With HSE06 hybrid DFT, we obtain for the zinc-lanthanum pair (ZnAl–LaAl) in alpha-Al$_2$O$_3$ (No. 167) (charge 0, spin 1/2, about C1 symmetry, nucleus: Al with 6 O at 1.80 to 1.98 Å, 1.97 Å from the atom with the most spin) (remark: the isotropic part lacks core polarization) an isotropic ²⁷Al hyperfine coupling a of -14.5 MHz and an axial ²⁷Al hyperfine coupling b (A∥ = a + 2b) of 0.63 MHz.
With DD-PBE0 on HSE06 geometries, we obtain for the hydrogen-titanium pair (H$_{i}$–Ti$_{Al}$) in 2H-AlN (charge -2, spin 1, about Cs symmetry, nucleus: Al with 4 N at 1.82 to 1.91 Å, 3.07 Å from the atom with the most spin, mean of 2 alike) (remark: the isotropic part lacks core polarization) an isotropic ²⁷Al hyperfine coupling a of 11.0 MHz and an axial ²⁷Al hyperfine coupling b (A∥ = a + 2b) of 0.59 MHz.